Computed values

| Crystal | Space group | System | Functional | Result |
|---|---|---|---|---|
| Au5Sn2 | P4/mmm | - | M06-SX | density of states within about 0.2 eV of the Fermi level 0.236 states/eV per atom |
| RuSrP | #129 | - | GGA-PBEsol | density of states within about 0.2 eV of the Fermi level 0.587 states/eV per atom; shear modulus (Hill average) 32.73 GPa; Young's modulus (Hill average) 78.63 GPa; elastic constant C11 150.0 GPa; elastic constant C12 48.02 GPa; elastic constant C13 16.92 GPa |
| Zr3Mg | #187 | - | LDA | density of states within about 0.2 eV of the Fermi level 0.877 states/eV per atom; mean Fermi velocity 3.440 10⁵ m/s |
| ZnRhHf2 | #123 | - | r²SCAN | density of states within about 0.2 eV of the Fermi level 0.545 states/eV per atom; mean Fermi velocity 4.526 10⁵ m/s |
| RhRuTi2 | #225 | - | r²SCAN | density of states within about 0.2 eV of the Fermi level 0.889 states/eV per atom; mean Fermi velocity 3.371 10⁵ m/s; shear modulus (Hill average) 69.96 GPa; Young's modulus (Hill average) 189.5 GPa; elastic constant C11 292.5 GPa; elastic constant C12 179.5 GPa |
| Ru2HfB2 | #139 | - | HSE | density of states within about 0.2 eV of the Fermi level 0.347 states/eV per atom |
| Al2ZnAgY | #107 | - | r2SCAN+SOC | density of states within about 0.2 eV of the Fermi level 0.367 states/eV per atom |
| SnPd | #194 | - | SOGGA | density of states within about 0.2 eV of the Fermi level 0.441 states/eV per atom; mean Fermi velocity 8.837 10⁵ m/s |
| CoRhP | #216 | - | HSE | density of states within about 0.2 eV of the Fermi level 0.286 states/eV per atom; mean Fermi velocity 9.178 10⁵ m/s |
| SnSc2P | #166 | - | LDA | density of states within about 0.2 eV of the Fermi level 0.353 states/eV per atom; mean Fermi velocity 5.082 10⁵ m/s |
| BaPd2P4 | I4/mmm | on the lattice of BaNi2P4 | BEEF-vdW | density of states within about 0.2 eV of the Fermi level 0.265 states/eV per atom |
| Ti2Ge | #140 | - | GGA-PBEsol | density of states within about 0.2 eV of the Fermi level 0.527 states/eV per atom; Drude plasma energy (mean over directions) 3.361 eV; Drude plasma energy (in the basal plane) 2.731 eV; Drude plasma energy (along c) 4.356 eV; resistivity times mean free path, ρλ (mean over directions) 16.84 10⁻¹⁶ Ω m²; resistivity times mean free path, ρλ (in the basal plane) 23.32 10⁻¹⁶ Ω m² |
| ReCoGe | P63/mmc | - | r²SCAN | density of states within about 0.2 eV of the Fermi level 1.236 states/eV per atom |
| SnTaBa2O6 | #123 | at 16 GPa | HSE03 | density of states within about 0.2 eV of the Fermi level 0.265 states/eV per atom |
| ZrAuCu4 | F-43m | +0.8% biaxial strain in the (111) plane | r²SCAN | density of states within about 0.2 eV of the Fermi level 0.527 states/eV per atom; energy relative to the unstrained cell 1.637 meV/atom; mean in-plane stress, positive in tension 2.298 GPa |
| Au4Pd2Ca | #139 | - | HSE | density of states within about 0.2 eV of the Fermi level 0.252 states/eV per atom |